Computed values

We ran PBEsol ΔSCF on r2SCAN+rVV10 geometries on an O atom (in C8H20HfO4; bonded to C and Hf; one of 3 alike) of reacted Hf(OEt)4 (split into C6H15HfO3 (on O) and C2H5O (on Si)) on amorphous SiO2 with 4.1 OH per nm² (coverage 0.34 per nm²) (remark: its lab check passed, but had no case like this; one small patch, and a learned potential made the glass; the surface is metastable, as it has a lower form; other products may be lower) and found that its core-level O 1s binding energy (from the vacuum level of the adsorbate-free surface, calibrated to one measured line) is 536.41 eV and its core-level O 1s binding-energy shift (relative to the substrate's own line) is -1.75 eV.